Compound, Space group, Functional, Remark, Enthalpy of formation [eV per atom], observed
Mg3Sb2, P-3m1, DFT-PBEsol, -, -0.37, formation enthalpy -71.7 kcal/mol (298 K)
rock-salt FLi, -, DFT-PBEsol, -, -2.97, "formation enthalpy -616 kJ/mol, or -3.192 eV/atom (298 K)"
LaMg3, Fm-3m, DFT (LDA), -, -0.16, "formation enthalpy -53.6 kJ/mol, or -0.139 eV/atom"
WTiC2, P-6m2, DFT-PBE, -, -0.21, -
tetragonal AlGeLi, I4₁md, PBE+D3(BJ), -, -0.01, -
rhombohedral BLuS₃, R3̄c, DFT (LDA), -, -1.23, -
tetragonal GeIrRuV, P4mm, DFT (r2SCAN), -, -0.24, -
TaWSi4, P4/mmm, DFT (r2SCAN), -, -0.35, -
Heusler AlRu₂Ti, -, MACE-MPA-0 (machine-learned potential), -, -0.78, -
rhombohedral LiS₂Y, R3̄m, DFT-PBEsol, -, -1.91, -
trigonal CdMgSe₂, P3m1, PET-MAD-S 1.6+D3(BJ) (machine-learned potential), -, -1.10, -
tetragonal Nb₂TaTi, P4mm, DFT (r2SCAN), -, 0.04, -
defect chalcopyrite HgGa2Te4, I-4, DFT-PBEsol, -, -0.26, -
rhombohedral C₂HfTiW, R3m, DFT-PBEsol, -, -0.66, -
cubic Ag₃Rh, Pm3̄m, PET-OMAD-S (machine-learned potential), -, 0.26, -
cubic H₈Nb₃Ti, Pm3̄m, PET-OMAD-S (machine-learned potential), -, -0.40, -
L21 AlHfPd₂, -, DFT-PBEsol, -, -0.84, -
cubic PbSn₃Te₄, Pm3̄m, DFT-PBEsol, -, -0.31, -
TiTaCN, P4/mmm, DFT-PBEsol, -, -1.19, -
hexagonal CGa₂S, P6₃/mmc, DFT (LDA), doubtful: it includes the strain energy of another functional's geometry, 0.24, -
tetragonal AgAl₂Ti, P4/mmm, DFT (r2SCAN), -, -0.27, -
GaAl2As3, P3m1, PET-OMAD-S (machine-learned potential), -, -0.39, -
CaCu5-type Cu₅Y, -, PET-OMat-S (machine-learned potential), -, -0.20, -
trigonal CuIr, P3̄m1, DFT (r2SCAN), doubtful: it includes the strain energy of another functional's geometry, 0.11, -
orthorhombic GaIn₂N₃, Immm, AM05, doubtful: it includes the strain energy of another functional's geometry, 0.20, -
Ti3CdC, Pm-3m, DFT-PBEsol, -, -0.52, -
rhombohedral AsIn₂P, R3̄m, PET-OMat-S (machine-learned potential), -, -0.01, -
tetragonal B₃InP₄, I4̄2m, DFT-PBEsol, -, -0.09, -
CaNi2P2, I4/mmm, DFT-PBEsol, -, -0.94, -
tetragonal LuSe₄V, I4₁/amd, DFT-PBE, -, -0.94, -
cubic Al₃As₄Ga, P4̄3m, DFT-PBEsol, -, -0.40, -
tetragonal MoTaW₂, P4/mmm, DFT-PBE, doubtful: it includes the strain energy of another functional's geometry, -0.06, -